First-principles data

| formula | symmetry | system | method | remark | result |
|---|---|---|---|---|---|
| RhPt4Al5 | P4/m | (1 1 0) face, film thickness 19.1 Å | DFT (PBEsol) | - | density of states within about 0.2 eV of the Fermi level 0.381 states/eV per atom |
| Au6CuIn3 | R-3 | Ga_{Au} center (next to 5 Au, 1 Cu and 5 In), site fraction 1/24 | r2SCAN meta-GGA | - | lattice constant a 11.96 Å; lattice constant c 9.222 Å; mean distance from the doped site to its 11 nearest neighbours 2.920 Å; change in volume per atom -0.132 % |
| Au2BrI | P4_2cm | - | DFT-LDA | doubtful: it includes the strain energy of another functional's geometry | energy of formation -0.2 eV per atom |
| Pd4CuSn | C2/m | - | r2SCAN meta-GGA | - | volume 15 Å³ per atom |
| ZrTaMo2S8 | P-6m2 | neutral Mo_{S} center (site 2 of 4), vs. pure elements, 36 atoms/cell | PET-MAD-S 1.6 (machine-learned potential) | doubtful: it includes the strain energy of another functional's geometry | defect formation energy 3.6 eV |
| AgAl3As2Se2 | P-4m2 | Ge_{As} center, site fraction 1/8 | HSE06 hybrid DFT | - | theoretical widest gap near the Fermi level 1.634 eV; theoretical gap between filled and empty levels 0.000 eV |
| Y3MoO6 | R-3 | - | r2SCAN meta-GGA | - | lattice constant a 9.480 Å; lattice constant c 10.90 Å |
| Mg6SiO8 | Fm-3m | - | DFT-LDA | - | theoretical widest gap near the Fermi level 4.986 eV; theoretical gap between filled and empty levels 4.986 eV |